[PET-OMat-S (machine-learned potential)] Al2TaNbO8 (space group C2), neutral Al vacancy (site 1 of 2), 24-atom cell, from the pure elements: ΔE_f = 11.4 eV
[LDA] In4AsSb3 (space group I-42m), neutral V(As) defect, 32-atom supercell, referenced to the pure elements (remark: doubtful: it includes the strain energy of another functional's geometry): ΔE_f = 2.6 eV